Crystal; Case; Functional; Remark; ET,vert(+4→+3) − EV(InP) [eV]; Relaxation energy after the vertical transition from charge +4 to +3 [eV]; ΔQ (+4/+3) [amu^½ Å]
In_P near the Al2O3/InP(001) interface with In termination of the InP; 1.1 Å into the InP from interface 2, the lower cation-terminated (001) face of InP against Al2O3, at a site bonded to 4 In; HSE; "one site in one model; a metastable level; includes a wider rearrangement of the stack; this method missed its lab check; includes rebonding"; 1.06; 0.94; 15.1